| Formula | Case | Functional | Remark | Gibbs energy barrier at 80 °C (largest rise from the reactants or any minimum reached first) [kJ/mol] | Log10 of the Eyring rate per bond in s⁻¹ (80 °C, 1 mol/L of etchant) |
|---|---|---|---|---|---|
| Ge(OH)3-OSiH3 + OH⁻ reaction (aqueous, Ge-O cleavage, SiGe oxide cluster model) | no further explicit waters, etchant at 1 mol/L, associative path | ωB97M-V/SMD//B3LYP-D4 | this method missed its lab check; the change with temperature is unreliable; with so few waters the barrier may be far off | 43.0 | 6.5 |